First-principles data

Compound	Case	Functional	Remark	Energy to release F to an interstitial site 7.0 Å into amorphous InGaZn4O7, Fermi level at the CBM of amorphous InGaZn4O7 [eV]
F-decorated O vacancy near the interface of amorphous Al2O3 on amorphous InGaZn4O7	a-InGaZn4O7 side of interface 1, d = 6.4 Å	DFT (r2SCAN)	one site in one model; not checked against measurements	1.19